First-principles data

Task: estimate the DD-PBE0 on HSE06 geometries result for a vacancy on the zirconium sublattice (V_Zr) in monoclinic ZrO2 (charge -3, spin 1/2, about C1 symmetry, nucleus: Zr with 7 O at 2.04 to 2.29 Å, 2.06 Å from the atom with the most spin) (remark: this charge is never the stable one; the isotropic part lacks core polarization).
Answer: Zr-91 spin-dipolar hyperfine constant A_dip (A∥ = A_iso + 2A_dip) -1.62 MHz